First-principles data

Calculations on trigonal MgZn2O3 in P3m1 (biaxial ε∥ = +1%, (0001) plane) with PET-OMAD-S+D3(BJ) (machine-learned potential) yield an E(ε) − E(0) of 1.768 meV per atom and an average in-plane stress (σxx + σyy)/2 (tensile > 0) of 2.398 GPa.

Calculations on zinc-blende gallium nitride in F-43m (biaxial ε∥ = +2.4%, (110) plane) with r2SCAN+D4 yield an E(ε) − E(0) of 17.07 meV per atom and an average in-plane stress (σxx + σyy)/2 (tensile > 0) of 9.829 GPa.

With GGA-PBEsol, we obtain for zinc-blende AlP in F-43m (-2.4% biaxial strain in the (111) plane) an E(ε) − E(0) of 14.28 meV per atom and an average in-plane stress (σxx + σyy)/2 (tensile > 0) of -4.780 GPa.

Calculations on monoclinic hafnium(IV) nitride in C2/m (biaxial ε∥ = -2.25%, (001) plane) with r²SCAN yield an E(ε) − E(0) of 18.12 meV per atom and an average in-plane stress (σxx + σyy)/2 (tensile > 0) of -10.10 GPa.

With LDA, we obtain for alpha-cristobalite germanium dioxide (+3% (110) biaxial strain, out-of-plane dimension fixed) an E(ε) − E(0) of 3.766 meV per atom and an average in-plane stress (σxx + σyy)/2 (tensile > 0) of 1.428 GPa.

With BEEF-vdW, we obtain for stannite copper zinc germanium selenide in I-42m (applied [001]–[100] shear of +5.4%) an E(ε) − E(0) of 7.320 meV per atom and a shearing stress (τ) of 1.873 GPa.

With GGA-PBEsol, we obtain for tetragonal In4SbPBi2 in I-4 (biaxial ε∥ = +3%, (001) plane) an E(ε) − E(0) of 9.684 meV per atom and an average in-plane stress (σxx + σyy)/2 (tensile > 0) of 1.481 GPa.

Calculations on tetragonal BaSr3Ni4Si4 in I4mm (biaxial ε∥ = +2.25%, (100) plane) with rev-vdW-DF2 (remark: doubtful) yield an E(ε) − E(0) of 4.558 meV per atom.

With GFN1-xTB (tight binding), we obtain for fcc platinum (+2.25% (111) biaxial strain, out-of-plane dimension fixed) an E(ε) − E(0) of 20.02 meV per atom and an average in-plane stress (σxx + σyy)/2 (tensile > 0) of 7.309 GPa.

With r2SCAN+rVV10, we obtain for CdI2-type tin diselenide (+1.5% [11-20] uniaxial strain) an E(ε) − E(0) of 1.753 meV per atom and an axial stress under uniaxial loading (tensile positive) of 1.408 GPa.

With GGA-PBEsol, we obtain for FrCs3Br4 in Cmmm (-2.25% biaxial strain in the (010) plane) an E(ε) − E(0) of 5.436 meV per atom and an average in-plane stress (σxx + σyy)/2 (tensile > 0) of -0.880 GPa.

With r²SCAN, we obtain for tetragonal ditantalum silicide in I4/mcm (biaxial ε∥ = -1.5%, (001) plane) (remark: doubtful) an E(ε) − E(0) of 8.977 meV per atom.

With r²SCAN, we obtain for monoclinic Ag2CdGeTe2Se2 in C2 (biaxial ε∥ = +1.5%, (100) plane) an E(ε) − E(0) of 1.664 meV per atom and an average in-plane stress (σxx + σyy)/2 (tensile > 0) of 0.602 GPa.

Calculations on monoclinic Mg2BrI3 in Pm ([010] axis strained by +3%, remaining dimensions unchanged) with LDA yield an E(ε) − E(0) of 4.329 meV per atom and an axial stress under uniaxial loading (tensile positive) of 1.440 GPa.

With GGA-PBEsol, we obtain for rhombohedral CdNiC2O6 in R-3 (+2% (0001) biaxial strain, out-of-plane dimension fixed) (remark: doubtful: two programs disagree under PBEsol) an E(ε) − E(0) of 8.148 meV per atom.

With rVV10, we obtain for HgPtCl6 in C2/m (-3% uniaxial strain along [001]) an E(ε) − E(0) of 1.956 meV per atom and an axial stress under uniaxial loading (tensile positive) of -0.848 GPa.

Calculations on tetragonal Cu2InGaSe4 in I-4 (-1% [110] uniaxial strain) with SevenNet-0 (machine-learned potential) yield an E(ε) − E(0) of 0.363 meV per atom and an axial stress under uniaxial loading (tensile positive) of -0.483 GPa.

With r²SCAN, we obtain for trigonal MgZn3Se3Te in P3m1 (biaxial ε∥ = -1%, (11-20) plane) an E(ε) − E(0) of 1.543 meV per atom and an average in-plane stress (σxx + σyy)/2 (tensile > 0) of -0.985 GPa.

Calculations on hexagonal-diamond germanium in P6_3/mmc (-3% [1-100] uniaxial strain) with GGA-PBEsol yield an E(ε) − E(0) of 8.386 meV per atom and an axial stress under uniaxial loading (tensile positive) of -3.918 GPa.

With WC, we obtain for Pd2Cl5F3 in Cm (-3.6% biaxial strain in the (001) plane, other dimensions held) an E(ε) − E(0) of 17.05 meV per atom and an average in-plane stress (σxx + σyy)/2 (tensile > 0) of -4.532 GPa.

With MACE-MPA-0 (machine-learned potential), we obtain for tetragonal bismuth oxytelluride in I4/mmm (biaxial ε∥ = -0.8%, (110) plane) an E(ε) − E(0) of 1.334 meV per atom and an average in-plane stress (σxx + σyy)/2 (tensile > 0) of -1.315 GPa.

Calculations on Sc2AlF9 in P-3m1 (-2.4% biaxial strain in the (0001) plane, other dimensions held) with PET-MAD-S 1.6 (machine-learned potential) yield an E(ε) − E(0) of 12.38 meV per atom and an average in-plane stress (σxx + σyy)/2 (tensile > 0) of -5.925 GPa.

With LDA, we obtain for cubic calcium fluoride in Fm-3m (+3% (110) biaxial strain, out-of-plane dimension fixed) an E(ε) − E(0) of 15.24 meV per atom and an average in-plane stress (σxx + σyy)/2 (tensile > 0) of 5.849 GPa.

Calculations on R-niobium pentoxide in C2/m (-1% [010] uniaxial strain) with r²SCAN yield an E(ε) − E(0) of 1.063 meV per atom and an axial stress under uniaxial loading (tensile positive) of -2.358 GPa.

With r²SCAN, we obtain for orthorhombic Au3In in Pmmn ([001] axis strained by -3%, remaining dimensions unchanged) (remark: doubtful: the k-mesh, or the interpolation on it, may be too coarse) an E(ε) − E(0) of 8.896 meV per atom and an axial stress under uniaxial loading (tensile positive) of -5.110 GPa.

With rVV10, we obtain for tetragonal SrAl2Te4 in I422 (-2.25% (001) biaxial strain, out-of-plane dimension fixed) an E(ε) − E(0) of 6.901 meV per atom and an average in-plane stress (σxx + σyy)/2 (tensile > 0) of -1.523 GPa.

With BEEF-vdW, we obtain for tetragonal KAuSe2 in P4/mbm (biaxial ε∥ = -2%, (100) plane) an E(ε) − E(0) of 4.232 meV per atom and an average in-plane stress (σxx + σyy)/2 (tensile > 0) of -1.143 GPa.

With SevenNet-0 (machine-learned potential), we obtain for monoclinic Sr4Br3Cl5 in Pm (applied [100]–[010] shear of +1.8%) an E(ε) − E(0) of 0.271 meV per atom and a shearing stress (τ) of 0.144 GPa.

With r2SCAN+D3(BJ)-ATM, we obtain for trigonal NaRhS2 in P-3m1 (+2% [11-20] uniaxial strain) an E(ε) − E(0) of 2.930 meV per atom and an axial stress under uniaxial loading (tensile positive) of 2.699 GPa.

Calculations on rhombohedral graphite (C) in R-3m (+1% uniaxial strain along [11-20]) with GFN1-xTB (tight binding) yield an E(ε) − E(0) of 2.810 meV per atom and an axial stress under uniaxial loading (tensile positive) of 10.48 GPa.

Calculations on ε-bismuth oxide in Pccn (+3% (100) biaxial strain, out-of-plane dimension fixed) with MACE-MPA-0 (machine-learned potential) (remark: doubtful: it relaxed to a cell whose proportions differ from the given one's by over 8%) yield an E(ε) − E(0) of 10.71 meV per atom and an average in-plane stress (σxx + σyy)/2 (tensile > 0) of 2.568 GPa.

Calculations on orthorhombic Ba6Sr2MgCa3 in Imm2 (+1.5% [100] uniaxial strain) with r2SCAN+SOC yield an E(ε) − E(0) of 0.565 meV per atom and an axial stress under uniaxial loading (tensile positive) of 0.218 GPa.